DFT results

Within PET-MAD-S 1.6 (machine-learned potential), Cd5SSe3Te (R3m) (+1.2% strain applied along the [11-20] axis) is found to have an energy relative to the unstrained cell of 0.547 meV/atom and a uniaxial stress, positive in tension of 0.510 GPa. Au5Ag (P-62m) (+2.25% shear strain between [0001] and [11-20]) was studied in EAM (force field), where its energy relative to the unstrained cell equals 0.625 meV/atom and its shear stress equals 0.524 GPa.